Simulation summary

At the HISS level, V_O + S near the interface of a-Al2O3 on a-InGaZnO4 (0.4 Å into the a-Al2O3 from interface 2) (remark: one site in one model; includes a wider rearrangement of the stack; a lower state of another sort isn't counted; an unsure charge correction; a lower structure may be missing; the defect moves or rebonds away from this site; its depth differs with its charge; not checked against measurements) shows a ΔE_pass vs. orthorhombic S8 (exothermic < 0), EF at midgap of a-InGaZnO4 of -1.25 eV and an energy of the passivation reaction with H2S that releases H2 (negative = exothermic), EF at midgap of amorphous InGaZnO4 of -0.75 eV.
At the HISS level, a Si dangling bond (backed by two O and one Si) with added S near the interface of SiO2 on Si(001) (model 2) (0.9 Å into the a-SiO2 from interface 1) (remark: one site in one model; the defect moves or rebonds away from this site; the site was built around H, so may be tight; a lower structure may be missing; the passivant also bonds to other atoms; includes a wider rearrangement of the stack; not checked against measurements) shows a passivation reaction energy (negative if exothermic) exchanging atoms with orthorhombic S8 (Fermi level at mid-gap of Si) of 0.02 eV and a passivation energy using H2S, liberating H2, negative when exothermic, with EF at gap centre of Si of 0.52 eV.